Calculations on monoclinic In2SnGeSe4 (P2/m) with HISS+SOC yield a density of states within about 0.2 eV of the Fermi energy of 0.347 states/eV per atom.
Calculations on hexagonal Zr3Au3Cu2 (P-62m) with HSEsol yield a density of states within about 0.2 eV of the Fermi energy of 0.762 states/eV per atom.
Calculations on VRhCo4 (F-43m) with r2SCAN+rVV10 (remark: doubtful) yield a density of states within about 0.2 eV of the Fermi energy of 0.943 states/eV per atom, a spin polarization P close to the Fermi level of -50.23 % and a maximum spin magnetic moment on a single atom of 1.910 μB.
Calculations on LuScSi (I4/mmm) with DFT-r2SCAN yield a density of states within about 0.2 eV of the Fermi energy of 1.002 states/eV per atom, a Voigt–Reuss–Hill shear modulus of 58.78 GPa, an E_VRH of 142.5 GPa, an elastic stiffness constant C11 of 135.8 GPa, an elastic stiffness constant C12 of 50.69 GPa and an elastic stiffness constant C13 of 41.67 GPa.